RPBE gives diffusion of the pair of substitutional Sn and a vacancy on Si sites along the (114)[1-10] symmetric tilt grain boundary in C11b WSi2 (remark: not checked against measurements) a migration activation energy Ea,m parallel to [1-10] of 2.74 eV and a migration activation energy Ea,m parallel to [22-1] of 3.47 eV.
PBEsol on r2SCAN geometries predicts that Ga diffusing by the vacancy mechanism in Ru-Al compound Ru2Al3 (I4/mmm) (on the Ru sublattice, in a pair with one Ru vacancy) (remark: not checked against measurements; an upper bound; activation energies built on it missed their lab check) has a barrier to migration parallel to the (001) plane of 3.34 eV, an upper-bound activation energy for migration in three dimensions of 6.39 eV and a maximum saddle-point energy of the dopant-moving jumps, with the lowest dopant–vacancy pair as zero of 2.30 eV.
RPBE on r2SCAN geometries gives Mn diffusing by the vacancy mechanism in hafnium boride (HfB2) (P6/mmm) (on the Hf sublattice, in a pair with one Hf vacancy) (remark: not checked against measurements; activation energies built on it missed their lab check) a barrier to migration parallel to the (001) plane of 5.05 eV, an upper-bound activation energy for migration in three dimensions of 8.28 eV and a maximum saddle-point energy of the dopant-moving jumps, with the lowest dopant–vacancy pair as zero of 2.32 eV.
PBEsol predicts that H interstitial transport along the (113) twin in C54-structured TiSi2 (taking a as the shortest and c as the longest cell axis) (remark: not checked against measurements) has a migration activation energy Ea,m parallel to [1-10] of 0.90 eV, a migration activation energy in-plane, at right angles to [1-10] of 0.90 eV, a lowest activation energy for migration along the boundary minus that in the bulk of 0.46 eV and a migration barrier in the easiest direction minus the bulk's, plus the segregation energy of -0.14 eV.
r2SCAN gives Mg diffusing by the vacancy mechanism in rhodium silicide (RhSi) (Pnma) (Si sublattice, paired with V_Si, lattice parameters b < a < c) (remark: not checked against measurements; activation energies built on it missed their lab check) an energy barrier for migration parallel to [010] of 1.04 eV, an upper-bound activation energy for migration in three dimensions of 1.91 eV and a maximum saddle-point energy of the dopant-moving jumps, with the lowest dopant–vacancy pair as zero of 0.45 eV.
optB86b-vdW on r2SCAN geometries gives Sb diffusing by the vacancy mechanism in Mo-Al compound Mo3Al (Pm-3n) (begun from Sb on an Mo site and an Mo vacancy, lowest pair configuration with Sb relocated to an Al site) (remark: not checked against measurements; an upper bound; activation energies built on it missed their lab check) a migration barrier in all three dimensions of 3.62 eV and a maximum saddle-point energy of the dopant-moving jumps, with the lowest dopant–vacancy pair as zero of 1.91 eV.
optB86b-vdW on r2SCAN geometries predicts that Fe migration by the interstitial mechanism in IrO2 (P42/mnm) (remark: not checked against measurements) has an energy barrier for migration parallel to [001] of 0.34 eV, a migration barrier in all three dimensions of 1.92 eV and a solution energy at the highest saddle point, relative to bulk Fe of 2.56 eV.
r2SCAN predicts that Rh migration by the interstitial mechanism in NbSi2 (P6222) (remark: not checked against measurements) has an energy barrier for migration parallel to [100] of 1.78 eV, a migration barrier in all three dimensions of 2.11 eV and a solution energy at the highest saddle point, relative to bulk Rh of 3.65 eV.
PBEsol gives diffusion of the pair of substitutional C and a vacancy on Si sites along the Σ11 (113)[1-10] symmetric tilt grain boundary in fluorite NiSi2 (remark: not checked against measurements; the defect's lowest form includes an antisite, and might come apart) a migration activation energy Ea,m parallel to [1-10] of 1.75 eV, a migration activation energy Ea,m parallel to [33-2] of 3.00 eV, a lowest activation energy for migration along the boundary minus that in the bulk of 0.31 eV and a migration barrier in the easiest direction minus the bulk's, plus the segregation energy of -1.27 eV.
RPBE on r2SCAN geometries predicts that W diffusing interstitially in titanium aluminum carbide (Ti2AlC) (P6_3/mmc) (remark: not checked against measurements; a lower, disordered structure isn't counted; a lower path may be missing) has a barrier to migration parallel to the (001) plane of 0.36 eV, an upper-bound activation energy for migration in three dimensions of 6.16 eV, a solution energy at the highest saddle point, relative to bulk W of 2.96 eV and a direct interstitial hopping barrier (no intermediate substitutional configuration) of 0.29 eV.
RPBE gives diffusion of the interstitial O along the coincidence interface of Si-terminated CoSi2(111) with Ru(0001) (near-coincidence match 7:13, rotated through 5.2°, Ru layer strained in plane by 2% and 2%) (remark: the same calculation in r2SCAN missed its lab check; an idealized interface) a migration activation energy Ea,m parallel to [-101] of 1.48 eV, a migration activation energy Ea,m parallel to [1-21] of 1.48 eV, a lowest activation energy for migration along the boundary minus that in the bulk of 0.60 eV and a migration barrier in the easiest direction minus the bulk's, plus the segregation energy of -0.21 eV.
PBEsol gives diffusion of the B interstitial or interstitialcy along the Σ3 (111)[1-10] symmetric tilt grain boundary in diamond-cubic Si (charge +1) (remark: not checked against measurements; no finite-size charge correction; not relaxed in its magnetic state) a migration activation energy Ea,m parallel to [1-10] of 1.04 eV, a migration activation energy Ea,m parallel to [11-2] of 1.04 eV and a lowest activation energy for migration along the boundary minus that in the bulk of -0.09 eV.
PBEsol on r2SCAN geometries predicts that Na diffusing by the vacancy mechanism in niobium nitride (Nb4N3) (I4/mmm) (on the Nb sublattice, in a pair with one Nb vacancy) (remark: not checked against measurements; activation energies built on it missed their lab check) has a barrier to migration parallel to the (001) plane of 3.51 eV, an upper-bound activation energy for migration in three dimensions of 4.74 eV and a maximum saddle-point energy of the dopant-moving jumps, with the lowest dopant–vacancy pair as zero of 2.53 eV.
r2SCAN gives diffusion of the interstitial H in bulk WC-type TaN (remark: not checked against measurements) an E_mig of 2.13 eV.
optB86b-vdW on r2SCAN geometries gives Cr diffusing by the vacancy mechanism in Ru-Al compound RuAl (Pm-3m) (on the Al sublattice, in a pair with one Al vacancy) (remark: not checked against measurements; activation energies built on it missed their lab check) a migration barrier in all three dimensions of 3.36 eV and a maximum saddle-point energy of the dopant-moving jumps, with the lowest dopant–vacancy pair as zero of 3.36 eV.
RPBE on r2SCAN geometries predicts that Sn migration by the vacancy mechanism in IrAl (Pm-3m) (on Al's site, paired with a vacancy of Al) (remark: not checked against measurements; an upper bound; activation energies built on it missed their lab check) has a migration barrier in all three dimensions of 1.97 eV and a maximum saddle-point energy of the dopant-moving jumps, with the lowest dopant–vacancy pair as zero of 1.82 eV.
optB86b-vdW on r2SCAN geometries gives Sb diffusing by the vacancy mechanism in hafnium carbide (HfC) (Fm-3m) (on the Hf sublattice, in a pair with one Hf vacancy) (remark: not checked against measurements; a lower path may be missing; activation energies built on it missed their lab check) a migration barrier in all three dimensions of 5.42 eV and a maximum saddle-point energy of the dopant-moving jumps, with the lowest dopant–vacancy pair as zero of 2.72 eV.
RPBE on r2SCAN geometries predicts that Nb diffusing interstitially in nickel silicide (Ni2Si) (Pnma) (c > a > b) (remark: not checked against measurements; the whole cell distorts, so it may depend on the cell's size) has an energy barrier for migration parallel to [010] of 1.57 eV, a migration barrier in all three dimensions of 2.18 eV and a solution energy at the highest saddle point, relative to bulk Nb of 4.75 eV.
r2SCAN gives As-vacancy-assisted migration of As-site Te in zinc-blende GaAs (path: the lowest for long-range travel, charge -2) an E_mig of 3.22 eV.
PBEsol gives diffusion of the Si vacancy along the coincidence interface of B20 CoSi(001) with N-terminated TiN(111) (6:15 coincidence cell, rotation angle 0°, TiN strained by 1.5% and -2.4%) (remark: the same calculation in r2SCAN missed its lab check; an idealized interface; not relaxed in its magnetic state; the interface was relaxed in a higher electronic state) a migration activation energy Ea,m parallel to [100] of 1.35 eV, a migration activation energy Ea,m parallel to [010] of 1.72 eV, a lowest activation energy for migration along the boundary minus that in the bulk of 0.31 eV and a migration barrier in the easiest direction minus the bulk's, plus the segregation energy of -0.91 eV.
RPBE predicts that diffusion of the pair of substitutional Cl and a vacancy on Al sites along the Σ5 (310)[001] symmetric tilt grain boundary in θ-CuAl2 (remark: not checked against measurements) has a migration activation energy Ea,m parallel to [001] of 1.26 eV.
r2SCAN gives Co diffusing interstitially in cubic BAs (path: the lowest for long-range travel, charge 0) (remark: not checked against measurements) an E_mig of 1.42 eV, a ΔVm (> 0 if the migration barrier rises under compression) of 4.2 Å^3, a biaxial strain sensitivity of the activation energy for migration, (001) plane, tension positive, signed minimum over orientations of -71 meV/%, a highest slope of migration energy vs. tensile biaxial strain in the (001) plane among hop orientations of -50 meV/%, a minimum strain derivative of the migration barrier over orientations, uniaxial stress along [110] (tensile strain positive) of -58 meV/% and a largest (most positive) strain coefficient of the migration energy among orientations, under uniaxial tension along [110] of 9 meV/%.
r2SCAN predicts that La diffusing by the vacancy mechanism in Ni-Al compound Ni2Al3 (P-3m1) (on the Ni sublattice, in a pair with one Ni vacancy) (remark: not checked against measurements; an upper bound; activation energies built on it missed their lab check) has a barrier to migration parallel to the (001) plane of 3.28 eV and an upper-bound activation energy for migration in three dimensions of 3.82 eV.
PBEsol predicts that Ru diffusing interstitially in anatase TiO2 (I4_1/amd) (path: the lowest for long-range travel, charge +4) (remark: not checked against measurements) has an E_mig of 1.39 eV.
PBEsol gives Mg migration by the vacancy mechanism in Ag (Fm-3m) (path: the lowest for long-range travel, on Ag's site, paired with a vacancy of Ag) an E_mig of 0.68 eV.
optB86b-vdW on r2SCAN geometries gives Ir diffusing interstitially in zirconium nitride (ZrN) (Fm-3m) (remark: not checked against measurements) a migration barrier in all three dimensions of 1.03 eV, a solution energy at the highest saddle point, relative to bulk Ir of 9.68 eV, an energy cost of the true interstitial over the most stable form, where it replaces a host atom on its site of 0.76 eV and a direct interstitial hopping barrier (no intermediate substitutional configuration) of 0.27 eV.
PBEsol predicts that Fe diffusing interstitially in rock-salt MgO (path: the lowest for long-range travel, charge +2) (remark: not checked against measurements) has an E_mig of 0.30 eV.
r2SCAN predicts that Zn diffusing interstitially in niobium carbide (NbC) (Fm-3m) (remark: not checked against measurements) has a migration barrier in all three dimensions of 2.20 eV and a solution energy at the highest saddle point, relative to bulk Zn of 9.09 eV.
r2SCAN gives Ag migration by the interstitial mechanism in BN (F-43m) (path: the lowest for long-range travel, charge 0) (remark: not checked against measurements) an E_mig of 2.95 eV, a ΔVm (> 0 if the migration barrier rises under compression) of 0.1 Å^3, a biaxial strain sensitivity of the activation energy for migration, (001) plane, tension positive, signed minimum over orientations of -29 meV/%, a highest slope of migration energy vs. tensile biaxial strain in the (001) plane among hop orientations of 25 meV/%, a minimum strain derivative of the migration barrier over orientations, uniaxial stress along [110] (tensile strain positive) of -297 meV/% and a largest (most positive) strain coefficient of the migration energy among orientations, under uniaxial tension along [110] of 267 meV/%.
r2SCAN predicts that Mg diffusing by the vacancy mechanism in hafnium nitride (HfN) (Fm-3m) (on the Hf sublattice, in a pair with one Hf vacancy) (remark: not checked against measurements; activation energies built on it missed their lab check) has a migration barrier in all three dimensions of 4.44 eV and a maximum saddle-point energy of the dopant-moving jumps, with the lowest dopant–vacancy pair as zero of 2.48 eV.
RPBE gives diffusion of the pair of substitutional Cl and a vacancy on Al sites in bulk CsCl-type RhAl (remark: not checked against measurements) an E_mig of 1.99 eV.
optB86b-vdW on r2SCAN geometries gives Fe diffusing by the vacancy mechanism in molybdenum silicide (MoSi2) (I4/mmm) (on the Mo sublattice, in a pair with one Mo vacancy) (remark: not checked against measurements; an upper bound; activation energies built on it missed their lab check) a barrier to migration parallel to the (001) plane of 5.76 eV, an upper-bound activation energy for migration in three dimensions of 6.78 eV and a maximum saddle-point energy of the dopant-moving jumps, with the lowest dopant–vacancy pair as zero of 4.04 eV.